First-principles data

[PBEsol on HSE06 geometries] C (Fd-3m), Cu on C's site, charge -1, spin 1, about C2v symmetry, nucleus: C with 4 C at 1.53 to 1.55 Å, 3.86 Å from the atom with the most spin, mean of 4 alike: isotropic ¹³C hyperfine coupling constant = 8.50 MHz, anisotropic ¹³C HFC A_aniso (A∥ = A_iso + 2A_aniso) = 1.16 MHz, net spin within the atom's Voronoi cell = 0.017 electrons